{"compound": "OH-terminated α-cristobalite SiO2(101) with 4.9 OH nm⁻² as single silanols", "system": "reaction O-H* + Si2Cl6 + H2O → O-Si(SiCl3)Cl2* + HCl + H2O (first ligand exchange; SiCl3 = trichlorosilyl), 1.63 nm² cell", "method": "r2SCAN+rVV10", "highest occupied level of the slab (before the step, relative to vacuum) [eV]": -8.31, "lowest unoccupied level of the slab (before the step, relative to vacuum) [eV]": -1.60, "highest occupied level of the slab (after the step, with any gaseous product gone, relative to vacuum) [eV]": -7.85, "lowest unoccupied level of the slab (after the step, with any gaseous product gone, relative to vacuum) [eV]": -1.72}
{"compound": "(111)-oriented germanium in which every top surface atom carries one H atom", "system": "etch step (*Ge)GeBr3 + HF(g) + H2O(g) → *GeH + GeBr3F(g) + H2O(g) (HF breaking the last Ge-Ge back bond, with H2O as the proton's relay), 1.25 nm² cell", "method": "r2SCAN+rVV10", "remark": "its k-points omit Γ, so the gap may be too wide", "highest occupied level of the slab (before the step, relative to vacuum) [eV]": -5.28, "lowest unoccupied level of the slab (before the step, relative to vacuum) [eV]": -3.79, "highest occupied level of the slab (after the step, with any gaseous product gone, relative to vacuum) [eV]": -4.69}
{"compound": "clean GaP(110)", "system": "etch step *PH2 + *PH → *P + PH3(g) (PH3 forming from PH2 and a neighbouring PH; once the site has reacted with 3 HF), 1.25 nm² cell", "method": "r2SCAN+rVV10", "remark": "its k-points omit Γ, so the gap may be too wide; the initial surface may have a lower form", "highest occupied level of the slab (before the step, relative to vacuum) [eV]": -5.99, "lowest unoccupied level of the slab (before the step, relative to vacuum) [eV]": -4.10}
{"compound": "bare GaN(10-10)", "system": "reaction Si2Cl6 → SiCl3* + SiCl3* (dissociative adsorption; SiCl3 = trichlorosilyl), 0.99 nm² cell", "method": "r2SCAN+rVV10", "highest occupied level of the slab (before the step, relative to vacuum) [eV]": -5.87, "lowest unoccupied level of the slab (before the step, relative to vacuum) [eV]": -3.95, "highest occupied level of the slab (after the step, with any gaseous product gone, relative to vacuum) [eV]": -5.94, "lowest unoccupied level of the slab (after the step, with any gaseous product gone, relative to vacuum) [eV]": -3.97}